DFT results

HSE06 on r²SCAN+rVV10 geometries predicts that polar orthorhombic (Pca21) ZrO$_2$ with Gd on 6.25% of the cation sites and compensating vacancies on 1.56% of the O sites (polar-phase (001) in-plane lattice, ε$_∥$ = +3%, this phase in its lowest-energy epitaxial orientation, single quasirandom Zr$_{30}$Gd$_2$O$_{63}$ supercell) (remark: not checked against measurements) has an energy relative to the polar Pca21 film of -24.4 meV per formula unit.

DFT-LDA gives a stack of two antiparallel SnSe$_2$ monolayers slipping from the AbC AcB to the AbC BaC stacking sequence (ε$_{biaxial}$ = -4%, registry given bottom first, anions in caps) (remark: not checked against measurements) a 2D elastic constant C11 of one layer of 90.9 N/m and a 2D elastic constant C12 of one layer of 29.0 N/m.

ωB97M-V//r²SCAN+rVV10 predicts that AlEt3 adsorbed on Si0.5Ge0.5(100)-(2×1), with one H on each dimer atom (coverage 0.82 per nm², reacted: split into AlC4H10 (on Ge) and C2H5 (on Si), 1 Al-C bond opened) (remark: not checked against measurements; one random arrangement of the alloy; counts from the monomer, though the vapour can be largely dimers; other products may be lower) has a reactive adsorption energy from the gas (negative if exothermic) of -1.09 eV.

r²SCAN + Boltzmann transport with a constant relaxation time gives rock-salt AsSc [#225] (r2SCAN-relaxed structure) (remark: this method missed its lab check on Hall coefficients for a constant mean free path; the mean Hall coefficient's sign depends on the scattering that is assumed) an ordinary weak-field Hall coefficient at 295 K (negative if electron-like) of 4.19 ×10⁻¹⁰ m³/C.

PBEsol ΔSCF on r²SCAN+rVV10 geometries gives a surface Al atom (bonded to 4 O, and to O of the adsorbate; 2.4 Å below the adsorbate-free surface's top heavy atom) beside reacted atomic O (turned into HO2 (with OH from the slab, on Al)) on OH-terminated amorphous Al$_2$O$_3$ (7.2 OH nm⁻²) (areal coverage of 0.90 per square nanometer) (remark: one small patch, and a learned potential made the glass; the surface is metastable, as it has a lower form; other products may be lower) a core-level Al 2p3/2 binding-energy shift (relative to the substrate's own line) of 0.64 eV.

r2SCAN meta-GGA predicts that an O atom (bonded to 1 In and 2 Zn; 1.71 Å from the defect) at interstitial H (charge +1; as a hydroxyl; nearest metals Zn at 2.3 Å, Ga at 2.4 Å, Zn at 2.4 Å, In at 2.6 Å and Zn at 2.7 Å) in amorphous InGaZnO$_4$ generated with a cooling rate of 3 K/ps (remark: not checked against measurements; a learned potential made the glass; without the cell's charged background, about 0.2 eV higher per unit of positive charge; with the core hole its sign may differ) has an initial-state O 1s binding-energy shift (relative to its element's mean in the defect-free film) of -0.58 eV and an initial-state O 1s binding-energy shift (relative to the same atom without the defect) of 0.29 eV.

transition-state theory with Eckart tunneling on PW6B95-D3(BJ)//ωB97X-D3(BJ) predicts that the gas-phase reaction Hf(CH3)2Cp2 + cyclo[CH2SiH2CH2SiH2] → Hf(CH2SiH2CH2SiH2CH3)(CH3)Cp2 (second reactant: a molecular model of a carbosilane ring of two Si; surface modeled: a low-k organosilicate) (remark: not checked against measurements; another of the model's groups binds in the highest saddle, which may lie too low) has a log10 of the rate constant in cm³ molecule⁻¹ s⁻¹ (100 °C, high-pressure limit) of -35.9, a log10 of the rate constant in cm³ molecule⁻¹ s⁻¹ (200 °C, high-pressure limit) of -32.0, a log10 of the rate constant in cm³ molecule⁻¹ s⁻¹ (300 °C, high-pressure limit) of -29.5 and a log10 of the rate constant in cm³ molecule⁻¹ s⁻¹ (400 °C, high-pressure limit) of -27.6.

rev-vdW-DF2 gives the reaction CH3CH2CH2CH* → CH3CH2CH2C* + H* on Si-terminated ZrSi2(021) (axes c < a < b) a C-H distance in the transition state (breaking bond) of 1.60 Å, a magnitude of the transition state's imaginary frequency (rigid slab) of 1083 cm-1, a net Bader charge on the adsorbate in the transition state of -1.45 e and a zero-point correction to the forward barrier of -0.14 eV.

LDA on PBEsol geometries predicts that randomly placed Ir atoms on Al sites in IrAl [Pm-3m] (2.8 per 100 lattice sites, or 6% of the Al sites) (remark: a cell changed shape, which a film might not allow) has a density of states at the Fermi level of 0.27 states/(eV atom).

optB88-vdW//rev-vdW-DF2 gives MoO$_3$(a) → MoO$_2$(a) + O(a) on the Mo(111) facet (remark: the same calculation in rev-vdW-DF2 missed its lab check) an activation barrier from the adsorbed reactant of 0.78 eV and an energy of the transition state relative to the gas-phase reactant of -7.00 eV.

B2GP-PLYP-D3(BJ)//ωB97X-D3(BJ) predicts that the dissociative (e,2e) reaction of gas-phase RhH yielding Rh⁺ and atomic H (remark: not checked against measurements; an atom's spin-orbit lowering may be too small) has a thermochemical threshold energy at 0 K of 10.16 eV.

PBE0-D3(BJ)/SMD//B3LYP-D4 with 12 explicit outer waters gives the complexation reaction [Al(H$_2$O)$_6$]³⁺ + C$_4$H$_5$NO$_4$²⁻ = [Al(C$_4$H$_5$NO$_4$)(H$_2$O)$_3$]⁺ + 3 H$_2$O in water (ligand, in any protonation state: iminodiacetate) (remark: the same calculation in ωB97M-V/SMD missed its lab check; the method's mean absolute error on like measurements is 2.2 log units; a structure keeps a stray imaginary mode) a log10 of the binding constant at 25 °C of 15.0.